HSE06 gives NbTaAl in P63/mmc a density of states within about 0.2 eV of the Fermi level of 0.450 states/eV per atom.

HSE06 predicts that CoSn in C2/m has a density of states within about 0.2 eV of the Fermi level of 0.340 states/eV per atom.